We ran r²SCAN+rVV10 on Al<sub>3</sub>B<sub>3</sub>N<sub>5</sub>As [Amm2] and found that its calculated E<sub>gap</sub> is 1.06 eV.